Q: What does DFT-r2SCAN give for TaRu7 (P-6m2)?
A: The high-energy cut-off of the phonon spectrum is 31 meV.

Q: What does DFT-r2SCAN give for SmRhGe (Pnma)?
A: The high-energy cut-off of the phonon spectrum is 27 meV.

Task: estimate the DFT-r2SCAN result for NbNiAs (Pnma).
Answer: high-energy cut-off of the phonon spectrum 36 meV

Q: What does DFT-r2SCAN give for Ti2MnPt (P4/mmm)?
A: The high-energy cut-off of the phonon spectrum is 44 meV.

Task: estimate the DFT-r2SCAN result for fluorite-type PtSn2.
Answer: high-energy cut-off of the phonon spectrum 22 meV

Task: estimate the DFT-r2SCAN result for CuAgAu2 (P4/mmm).
Answer: high-energy cut-off of the phonon spectrum 24 meV

Task: estimate the DFT-r2SCAN result for HoCuGe (P6_3mc).
Answer: high-energy cut-off of the phonon spectrum 29 meV

Q: What does DFT-r2SCAN give for Ca2Cu6P5 (I4/mmm)?
A: The high-energy cut-off of the phonon spectrum is 52 meV.

Task: estimate the DFT-r2SCAN result for HfZr2B6 (P6/mmm).
Answer: high-energy cut-off of the phonon spectrum 100 meV

Q: What does DFT-r2SCAN give for Nb6AlTe (Pm-3)?
A: The high-energy cut-off of the phonon spectrum is 36 meV.

Task: estimate the DFT-r2SCAN result for C40 niobium digermanide.
Answer: high-energy cut-off of the phonon spectrum 34 meV

Q: What does DFT-r2SCAN give for LaRu2Si2 (I4/mmm)?
A: The high-energy cut-off of the phonon spectrum is 49 meV.

Task: estimate the DFT-r2SCAN result for Zr4Rh7Ge6 (Im-3m).
Answer: high-energy cut-off of the phonon spectrum 36 meV

Q: What does PBEsol + SOC give for Mg3Ir (P6_3cm)?
A: The high-energy cut-off of the phonon spectrum is 43 meV.

Q: What does DFT-r2SCAN give for L12 MgAg3 (Pm-3m)?
A: The high-energy cut-off of the phonon spectrum is 27 meV.

Q: What does DFT-r2SCAN give for Hf3Se2 (I4/mmm)?
A: The high-energy cut-off of the phonon spectrum is 26 meV.

Q: What does PBEsol + SOC give for Ir5Sn7 (I4mm)?
A: The high-energy cut-off of the phonon spectrum is 28 meV.

Task: estimate the DFT-r2SCAN result for NiCuAuZn (Pmmm).
Answer: high-energy cut-off of the phonon spectrum 30 meV

Q: What does DFT-r2SCAN give for MnP-type PdGe (Pnma)?
A: The high-energy cut-off of the phonon spectrum is 29 meV.

Task: estimate the DFT-r2SCAN result for MoSi2-type Ti2Pd (I4/mmm).
Answer: high-energy cut-off of the phonon spectrum 40 meV

Q: What does DFT-r2SCAN give for cubic Laves phase SrPd2 (Fd-3m)?
A: The high-energy cut-off of the phonon spectrum is 26 meV.

Q: What does DFT-r2SCAN give for B2 CaHg?
A: The high-energy cut-off of the phonon spectrum is 23 meV.

Q: What does DFT-r2SCAN give for La2Ru2Zn3 (C2/m)?
A: The high-energy cut-off of the phonon spectrum is 32 meV.

Task: estimate the PBEsol on HSE06 bands result for hole transport in gallium(II) sulfide (R-3m).
Answer: high-energy cut-off of the phonon spectrum 46 meV